DFT results

formula & symmetry & method & bulk modulus [GPa] & experimental value \\
\hline
cobalt hafnium zirconium silicide Co4HfZrSi4 & C2/m & PET-OMat-S (machine-learned potential) & 180 & - \\
trigonal elemental selenium & - & GGA-PBE & 10 & bulk modulus = 8.3 GPa (298 K) \\
CdZn3S3Se & Pm & Stillinger-Weber (force field) & 77 & - \\
Cu2NiSn intermetallic & Pm & PET-OMat-S (machine-learned potential) & 126 & - \\
platinum iridium cobalt silicide PtIr2CoSi4 & Pm & SevenNet-0 (machine-learned potential) & 171 & - \\
ordered In0.5Al0.5Sb & P-4m2 & GGA-PBE & 43 & - \\
TaTiAl6 intermetallic & C2/m & PET-MAD-S 1.6 (machine-learned potential) & 111 & - \\
CaZn3O4 & Amm2 & rigid-ion Morse (force field) & 110 & - \\